α-AlF3, substitutional antimony impurity at the aluminum site (SbAl)
functional: HSE06
remark: a charge may not be stable; the host's gap may be too narrow
(2-/3-) level's depth below the conduction band minimum: 0.09 eV

TiSi in Pnma, Ga migration by the interstitial mechanism, axes b < c < a
functional: optB86b-vdW on r2SCAN geometries
remark: not checked against measurements
migration energy along [010]: 1.91 eV
migration barrier in all three dimensions: 2.04 eV
solution energy at the highest saddle point, relative to bulk Ga: 5.93 eV
true interstitial energy above the ground-state configuration on a host lattice site: 0.22 eV
interstitial migration energy Em along a path that never takes a substitutional site: 1.69 eV

CF4 adsorbate on a clean bixbyite Y2O3(111) slab, associative (non-dissociative) adsorption at 0.52 nm⁻²
functional: HSE06-D3//r2SCAN+rVV10
remark: not checked against measurements
adsorption energy (negative if bound): -0.32 eV

Y in #194, (01-12) cleavage, fracture between adjacent planes of atoms initially 1.42 Å apart
functional: r2SCAN
remark: a lower, probably false magnetic state was set aside
energy per unit area to pull the two half-crystals rigidly apart by 1.05 Å: 0.696 J/m^2
energy per unit area to pull the two half-crystals rigidly apart by 1.4 Å: 1.001 J/m^2
energy per unit area to pull the two half-crystals rigidly apart by 1.9 Å: 1.385 J/m^2
energy per unit area to pull the two half-crystals rigidly apart by 2.6 Å: 1.779 J/m^2
energy per unit area to pull the two half-crystals rigidly apart by 3.6 Å: 2.089 J/m^2
unrelaxed cleavage energy at full separation: 2.276 J/m^2

the reaction N2H4* + F* → NH2NH* + HF* on Rh(111) precovered with 9.9 F per nm², 1.01 nm² cell
functional: rev-vdW-DF2
remark: this method missed its lab check on clean surfaces' barriers; an adsorbed state may be short-lived
reverse activation energy relative to the separately adsorbed products: 0.77 eV

A-La2O3, oxygen-yttrium pair (O_i–Y_La), O site (4 × La, 2.37–2.45 Å), q = +2
functional: r2SCAN
remark: such values missed their lab check, which had only other elements
initial-state La 3d core-level binding energy shift relative to the pristine crystal for an atom 3.0 Å from the defect center: 0.27 eV
lanthanum 3d initial-state core-level shift (CLS) in binding energy with respect to the pristine crystal, for the one atom with the lower value among 2 inequivalent types 3.2 Å from the center of the defect: 0.21 eV
La 3d BE(defective) − BE(pristine), initial state only, single atom, higher-valued of 2 kinds of site at 3.2 Å from the defect centre: 0.27 eV
initial-state La 3d core-level binding energy shift relative to the pristine crystal for an atom 3.7 Å from the defect center: 0.14 eV

rutile TiO2, substitutional osmium impurity at the titanium site (OsTi), charge +1, spin 3/2, about D2h symmetry, nucleus: O with 3 Ti at 1.95 to 1.96 Å, 4.08 Å from the atom with the most spin, mean of 8 alike
functional: DD-PBE0 on HSE06 geometries
¹⁷O isotropic hyperfine coupling constant: -0.17 MHz
electron–nuclear dipolar coupling constant T for ¹⁷O (A∥ = A_iso + 2T): -0.24 MHz
CQ(¹⁷O): 1.42 MHz
spin density integrated over the atom's Voronoi cell: 0.003 electrons

dissociation of adsorbed RuOF4 into adsorbed RuF4 and O on F-precovered Ru(0001) (11.8 F atoms per nm²), 1.02 nm² surface supercell
functional: r2SCAN+rVV10//rev-vdW-DF2
remark: the same calculation in rev-vdW-DF2 missed its lab check on clean surfaces' barriers
reaction barrier measured from the adsorbed reactant: 0.45 eV
apparent activation energy relative to the gas-phase reactant: 0.10 eV